Simulation summary

W₂N [I4₁/amd], free-standing 0.59 nm diameter [001] nanowire, 18 atoms per unit cell, composition W₁₂N₆ by RPBE on rescaled r2SCAN geometries (remark: functionals differ widely on its moments) → Fermi-level density of states D(EF) after broadening (EF lying in the energy gap) 0.276 states/(eV atom)
Mo3Si [Pm-3n], free-standing 1.16 nm thick (100) film, 9 atomic layers, both faces Mo/Si-terminated by r²SCAN → electronic density of states at the Fermi energy, N(EF) 0.556 states/(eV atom)
Al [Fm-3m], randomly placed Ar atoms on Al sites, defect-to-lattice-site ratio 5.8:100 by r2SCAN on PBEsol geometries (remark: the lattice partly rebuilt itself on relaxing; a cell changed shape, which a film might not allow) → electronic density of states at the Fermi energy, N(EF) 0.38 states/(eV atom)
Al₃Ir [P6₃/mmc], free-standing 0.79 nm diameter [10-10] nanowire, 24 atoms per unit cell, composition Al₁₈Ir₆ by PBEsol + non-self-consistent spin-orbit coupling on rescaled r2SCAN geometries → electronic density of states at the Fermi energy, N(EF) 0.473 states/(eV atom)
Nb [Im-3m], randomly placed interstitial C atoms, defect-to-lattice-site ratio 6.0:100 by GGA-PBEsol → electronic density of states at the Fermi energy, N(EF) 1.2 states/(eV atom)
Ni₂Al₃ [P-3m1], free-standing 0.85 nm diameter [2-1-10] nanowire, 17 atoms per unit cell, composition Al₁₀Ni₇ by PBEsol on rescaled r2SCAN geometries → electronic density of states at the Fermi energy, N(EF) 0.639 states/(eV atom)
RuAl [Pm-3m], randomly placed Sb atoms on Al sites, 25.0 per 100 lattice sites, or 50% of the Al sites by GGA-PBEsol → electronic density of states at the Fermi energy, N(EF) 0.17 states/(eV atom)
OsAl [Pm-3m], free-standing 1.12 nm thick (111) film, 13 atomic planes, top and bottom surfaces terminated by aluminum by PBEsol on rescaled r2SCAN geometries → electronic density of states at the Fermi energy, N(EF) 0.812 states/(eV atom)
Pt₂Si [I4/mmm], free-standing 0.92 nm diameter [110] nanowire, 24 atoms per unit cell, composition Pt₁₆Si₈ by PBEsol on rescaled r2SCAN geometries → electronic density of states at the Fermi energy, N(EF) 0.230 states/(eV atom)
W [Im-3m], randomly placed Mo atoms on W sites, defect-to-lattice-site ratio 6.0:100 by LDA on PBEsol geometries → electronic density of states at the Fermi energy, N(EF) 0.47 states/(eV atom)
HfSi₂ [Cmcm], free-standing 0.83 nm thick (110) film, 14 atomic planes, both surfaces truncated at the Si plane 0.38 Å above the next Si plane by r²SCAN → electronic density of states at the Fermi energy, N(EF) 0.313 states/(eV atom)
CoAl [Pm-3m], randomly placed interstitial C atoms, 2.8 per 100 lattice sites, begun with parallel moments by r2SCAN on PBEsol geometries (remark: this functional tends to overestimate metals' moments) → electronic density of states at the Fermi energy, N(EF) 0.29 states/(eV atom)
Mo₂N [I4₁/amd], free-standing 0.21 nm thick (100) film, thickness of 1 atomic plane by r²SCAN (remark: magnetic here, unlike the bulk, perhaps spuriously) → electronic density of states at the Fermi energy, N(EF) 0.909 states/(eV atom)
amorphous solid Ru₃₆Mo₂₄N₄₀, melt-and-quench method by GGA-PBEsol (remark: some light atoms bonded to each other; not fully relaxed; a learned potential made the glass) → D(EF) 0.59 states/(eV atom)
TiN [Fm-3m], randomly placed W atoms on Ti sites, concentration 24% on the titanium sublattice, 12.0 per 100 sites overall by r2SCAN on PBEsol geometries → electronic density of states at the Fermi energy, N(EF) 0.37 states/(eV atom)
Mo [Im-3m], randomly placed Rh atoms on Mo sites, defect-to-lattice-site ratio 12.0:100 by GGA-PBEsol → electronic density of states at the Fermi energy, N(EF) 0.80 states/(eV atom)